First-principles data

crystal  space group  functional  result
CsCrF4  P-62m  r2SCAN+U shifted to the HSE06 gap  refractive index for 589 nm light polarised normal to the c axis 1.53; c-axis refractive index at 589 nm 1.52
Cs4(HSeO4)(HSO4)3  P1  r²SCAN  volume 16.8 Å³ per atom
LiBaIn  I4/mmm  r²SCAN  unscreened Drude plasma frequency ħω_p 2.14 eV; smallest eigenvalue of the unscreened plasma frequency tensor 0.74 eV; position of the lowest plasmon resonance 9.24 eV; −ε_1/ε_2 at 633 nm 0.31; solar-weighted absorptance of an optically thick sample 49 %; visible light transmission (VLT) through a 10 nm film 35 %
Sc2Rh5Sn  Pbam  r²SCAN  ΔH_f -0.81 eV/atom